Computed values

With r²SCAN, we obtain for CaThNb2O8 (calcium thorium niobium oxide) [C2] a crystal density of 6.22 g/cc, an energy above the lowest-energy combination of other phases of 1 meV atom⁻¹ and a crystal binding energy relative to isolated atoms of 7.03 eV per atom. Experimentally, CaThNb2O8 (monoclinic, C2/c) has a density of 6.18 g/cm³ (powder).